rutile titanium dioxide, Fe dopant on a Ti site, charge +1, spin 3/2, about C2v symmetry, nucleus: Ti with 6 O at 1.92 to 2.02 Å, 2.94 Å from the atom with the most spin, mean of 2 alike by HSE06 (remark: hardly checked against measurements for such a metal; this charge is never the stable one; the ground state is unsure) => smallest-magnitude principal value of the ⁴⁷Ti hyperfine tensor -2.05 MHz, principal value of A(⁴⁷Ti) with the second-largest magnitude -2.36 MHz, principal value of A(⁴⁷Ti) with the largest magnitude -3.44 MHz, core-polarization contribution to the ⁴⁷Ti isotropic hyperfine coupling -0.02 MHz